Computed values

With r²SCAN, we obtain for Y2SbO2 [I4/mmm] a mean atoms-in-molecules (AIM) charge on Y of 2.10 e, a mean atoms-in-molecules (AIM) charge on Sb of -1.33 e and a mean atoms-in-molecules (AIM) charge on O of -1.43 e.
Calculations on C8H5BF3IO4 [P-1] with r2SCAN+rVV10 yield a mean atoms-in-molecules (AIM) charge on C of 0.33 e, a mean atoms-in-molecules (AIM) charge on H of 0.21 e, a mean atoms-in-molecules (AIM) charge on B of 2.30 e, a mean atoms-in-molecules (AIM) charge on O of -1.30 e, a mean atoms-in-molecules (AIM) charge on I of 1.23 e and a mean atoms-in-molecules (AIM) charge on F of -0.67 e.
With r²SCAN, we obtain for ScRhAu2 [I4/mmm] a mean atoms-in-molecules (AIM) charge on Sc of 1.67 e, a mean atoms-in-molecules (AIM) charge on Rh of -0.52 e and a mean atoms-in-molecules (AIM) charge on Au of -0.57 e.
With r2SCAN+rVV10, we obtain for GaSn4Te5 (gallium tin telluride) [Immm] a mean atoms-in-molecules (AIM) charge on Ga of 0.47 e, a mean atoms-in-molecules (AIM) charge on Sn of 0.68 e and a mean atoms-in-molecules (AIM) charge on Te of -0.64 e.
Calculations on La2HfVN5 (lanthanum hafnium vanadium nitride) [Cmc2_1] with r²SCAN yield a mean atoms-in-molecules (AIM) charge on La of 1.93 e, a mean atoms-in-molecules (AIM) charge on Hf of 2.32 e, a mean atoms-in-molecules (AIM) charge on V of 1.90 e and a mean atoms-in-molecules (AIM) charge on N of -1.62 e.
Calculations on MnPd4Sb (manganese palladium antimonide) [C2/m] with r²SCAN yield a mean atoms-in-molecules (AIM) charge on Mn of 0.93 e, a mean atoms-in-molecules (AIM) charge on Pd of -0.34 e and a mean atoms-in-molecules (AIM) charge on Sb of 0.42 e.
Calculations on Hf2C (hafnium carbide) [R-3m] with r²SCAN yield a mean atoms-in-molecules (AIM) charge on Hf of 1.18 e and a mean atoms-in-molecules (AIM) charge on C of -2.36 e.
Calculations on intermetallic BaSrMg2Sn2 [P-3m1] with r²SCAN yield a mean atoms-in-molecules (AIM) charge on Ba of 1.24 e, a mean atoms-in-molecules (AIM) charge on Sr of 1.30 e, a mean atoms-in-molecules (AIM) charge on Mg of 1.31 e and a mean atoms-in-molecules (AIM) charge on Sn of -2.58 e.
Calculations on intermetallic LaZnIn2 [Cmcm] with r²SCAN yield a mean atoms-in-molecules (AIM) charge on La of 1.33 e, a mean atoms-in-molecules (AIM) charge on Zn of -0.39 e and a mean atoms-in-molecules (AIM) charge on In of -0.47 e.
With r2SCAN+rVV10, we obtain for grumiplucite (Bi2HgS4) a mean atoms-in-molecules (AIM) charge on Bi of 1.37 e, a mean atoms-in-molecules (AIM) charge on Hg of 0.58 e and a mean atoms-in-molecules (AIM) charge on S of -0.83 e.
With r²SCAN, we obtain for La11Fe4Ge6 (lanthanum iron germanide) [C2/m] a mean atoms-in-molecules (AIM) charge on La of 1.20 e, a mean atoms-in-molecules (AIM) charge on Fe of -0.64 e and a mean atoms-in-molecules (AIM) charge on Ge of -1.78 e.
With r²SCAN, we obtain for BaGeTeO6 [P312] a mean atoms-in-molecules (AIM) charge on Ba of 1.71 e, a mean atoms-in-molecules (AIM) charge on Ge of 2.53 e, a mean atoms-in-molecules (AIM) charge on Te of 3.41 e and a mean atoms-in-molecules (AIM) charge on O of -1.27 e.
With r²SCAN, we obtain for intermetallic Ni5Cu3 [Cmmm] a mean atoms-in-molecules (AIM) charge on Ni of -0.02 e and a mean atoms-in-molecules (AIM) charge on Cu of 0.04 e.
Calculations on intermetallic CaNi9Sn2 [P4/mbm] with r²SCAN yield a mean atoms-in-molecules (AIM) charge on Ca of 1.37 e, a mean atoms-in-molecules (AIM) charge on Ni of -0.23 e and a mean atoms-in-molecules (AIM) charge on Sn of 0.35 e.
With r²SCAN, we obtain for Lu2PtSi (lutetium platinum silicide) [Amm2] a mean atoms-in-molecules (AIM) charge on Lu of 1.65 e, a mean atoms-in-molecules (AIM) charge on Pt of -2.01 e and a mean atoms-in-molecules (AIM) charge on Si of -1.28 e.
Calculations on intermetallic ScZrTi [P-3m1] with r²SCAN yield a mean atoms-in-molecules (AIM) charge on Sc of 0.66 e, a mean atoms-in-molecules (AIM) charge on Zr of -0.42 e and a mean atoms-in-molecules (AIM) charge on Ti of 0.09 e.
With r2SCAN+rVV10, we obtain for RbZnInCl6 (rubidium zinc indium chloride) [P-31c] a mean atoms-in-molecules (AIM) charge on Rb of 0.89 e, a mean atoms-in-molecules (AIM) charge on Zn of 1.24 e, a mean atoms-in-molecules (AIM) charge on In of 1.76 e and a mean atoms-in-molecules (AIM) charge on Cl of -0.65 e.
With r²SCAN, we obtain for intermetallic AcPdGa [P-6m2] a mean atoms-in-molecules (AIM) charge on Ac of 1.65 e, a mean atoms-in-molecules (AIM) charge on Pd of -1.18 e and a mean atoms-in-molecules (AIM) charge on Ga of -0.47 e.
With r²SCAN, we obtain for CaCeO2Te [I4mm] a mean atoms-in-molecules (AIM) charge on Ca of 1.55 e, a mean atoms-in-molecules (AIM) charge on Ce of 2.16 e, a mean atoms-in-molecules (AIM) charge on O of -1.28 e and a mean atoms-in-molecules (AIM) charge on Te of -1.15 e.
With r2SCAN+rVV10, we obtain for CsCuUS3 (cesium copper uranium sulfide) [Cmcm] a mean atoms-in-molecules (AIM) charge on Cs of 0.82 e, a mean atoms-in-molecules (AIM) charge on Cu of 0.46 e, a mean atoms-in-molecules (AIM) charge on U of 2.07 e and a mean atoms-in-molecules (AIM) charge on S of -1.11 e.
Calculations on LaCrAs2 [R-3m] with r²SCAN yield a mean atoms-in-molecules (AIM) charge on La of 1.58 e, a mean atoms-in-molecules (AIM) charge on Cr of 1.00 e and a mean atoms-in-molecules (AIM) charge on As of -1.29 e.
With r2SCAN+U+rVV10, we obtain for TiCl3 (titanium chloride) [C2/m] a mean atoms-in-molecules (AIM) charge on Ti of 1.92 e and a mean atoms-in-molecules (AIM) charge on Cl of -0.64 e.
Calculations on intermetallic Zn5Ga2 [I4/mmm] with r²SCAN yield a mean atoms-in-molecules (AIM) charge on Zn of 0.01 e and a mean atoms-in-molecules (AIM) charge on Ga of -0.03 e.
Calculations on Ni3Cr2V(PO4)6 [R3] with r2SCAN+U yield a mean atoms-in-molecules (AIM) charge on Ni of 1.51 e, a mean atoms-in-molecules (AIM) charge on Cr of 2.01 e, a mean atoms-in-molecules (AIM) charge on V of 2.42 e, a mean atoms-in-molecules (AIM) charge on P of 3.89 e and a mean atoms-in-molecules (AIM) charge on O of -1.43 e.
With r²SCAN, we obtain for covellite CuS [P63/mmc] a mean atoms-in-molecules (AIM) charge on Cu of 0.56 e and a mean atoms-in-molecules (AIM) charge on S of -0.56 e.
With r²SCAN, we obtain for InIr2O6 (indium iridium oxide) [P2_1/m] a mean atoms-in-molecules (AIM) charge on In of 2.06 e, a mean atoms-in-molecules (AIM) charge on Ir of 1.90 e and a mean atoms-in-molecules (AIM) charge on O of -0.98 e.
With r²SCAN, we obtain for LuScO3 (lutetium scandium oxide) [P6_3/mmc] a mean atoms-in-molecules (AIM) charge on Lu of 2.23 e, a mean atoms-in-molecules (AIM) charge on Sc of 2.07 e and a mean atoms-in-molecules (AIM) charge on O of -1.43 e.
With r²SCAN, we obtain for intermetallic EuCuIn4 [Cmcm] a mean atoms-in-molecules (AIM) charge on Eu of 1.24 e, a mean atoms-in-molecules (AIM) charge on Cu of -0.51 e and a mean atoms-in-molecules (AIM) charge on In of -0.18 e.
With r²SCAN, we obtain for intermetallic Sc2Mg5Zr [Amm2] a mean atoms-in-molecules (AIM) charge on Sc of 0.90 e, a mean atoms-in-molecules (AIM) charge on Mg of 0.58 e and a mean atoms-in-molecules (AIM) charge on Zr of -4.70 e.
With r²SCAN, we obtain for intermetallic HfRuRhZn [Pmmm] a mean atoms-in-molecules (AIM) charge on Hf of 1.65 e, a mean atoms-in-molecules (AIM) charge on Ru of -0.89 e, a mean atoms-in-molecules (AIM) charge on Rh of -0.99 e and a mean atoms-in-molecules (AIM) charge on Zn of 0.22 e.
Calculations on UB12 [Fm-3m] with r²SCAN yield a mean atoms-in-molecules (AIM) charge on U of 1.90 e and a mean atoms-in-molecules (AIM) charge on B of -0.16 e.
Calculations on FeInAlF6 (iron indium aluminum fluoride) [C2] with r2SCAN+U yield a mean atoms-in-molecules (AIM) charge on Fe of 1.60 e, a mean atoms-in-molecules (AIM) charge on In of 0.99 e, a mean atoms-in-molecules (AIM) charge on Al of 2.63 e and a mean atoms-in-molecules (AIM) charge on F of -0.87 e.